DFT results

compound; space group; case; method; remark; result
TaWN₂; P3m1; Se(N) defect (next to 4 W), 25% Se doping; HSE06; -; density of states within about 0.4 eV of the Fermi level 0.303 states/eV per atom
Ba₃Nb₄O₁₂; Im-3m; Ba(Nb)[0] defect, 38-site supercell, all Δμ = 0 relative to the elemental phases; PBEsol; -; formation energy 0.90 eV
LaZn₂GaGe; Cmme; -; r2SCAN; -; "lattice constant a 6.072 Å; lattice constant b 6.100 Å; lattice constant c 10.52 Å"
VNi; P4/nmm; (100) facet, 8.8 Å thin film; HSE06; doubtful: it includes the strain energy of another functional's geometry; surface energy 2.94 J/m2
BaRh₂Zn₂; I4/mmm; Cs(Ba) defect, substituted fraction x = 1/5; BEEF-vdW; doubtful: it includes the strain energy of another functional's geometry; substitution energy 2.78 eV
CoPt₃Ni₂Si₆; P4mm; Fe(Ni) defect (site 1 of 2), substituted fraction x = 1/8; AM05; doubtful: it includes the strain energy of another functional's geometry; substitution energy -0.04 eV
Sn6Ge14As; Cm; close pair; r2SCAN; -; "lattice constant a 7.261 Å; lattice constant b 12.57 Å; lattice constant c 24.53 Å; shortest distance between the two As atoms 2.862 Å"
ordered CaPd₂Ge₁.₅Si₀.₅; C222; -; BEEF-vdW; -; density of states within about 0.4 eV of the Fermi level 0.466 states/eV per atom
Sc₂RhGeSi; C2/m; -; r2SCAN; -; density of states within about 0.2 eV of the Fermi level 0.500 states/eV per atom
ordered LiBaP₀.₅Sb₀.₅; P-6m2; -; SCAN+rVV10; -; mean electron effective mass 0.40 m_e
LaSb; -; (110) film, ~15 Å thick, outermost La replaced by Lu; LDA; -; work function 4.29 eV
NaLi₂CoF₆; R3; Zn(Li) defect (6-fold site), substituted fraction x = 1/8; HSE06; doubtful; calculated widest gap near the Fermi level 2.704 eV
Hf₅TiPdSb; Pmm2; -; r2SCAN; -; volume 20.0 Å³/atom
V5Ni; Cmmm; -; r2SCAN; -; "lattice constant a 4.237 Å; lattice constant b 12.09 Å; lattice constant c 2.983 Å; density 6.812 g/cm³; mean distance to the nearest neighbour 2.498 Å; mean distance from V to its 8 nearest neighbours 2.547 Å"
Al₂VO₅; Cmcm; (001) facet, 14.3 Å thin film; N12; -; net magnetic moment 0.12 μB/atom
Pd₄Ag; Immm; (110) facet, 9.0 Å thin film; HSE06; doubtful: it includes the strain energy of another functional's geometry; surface energy 1.20 J/m2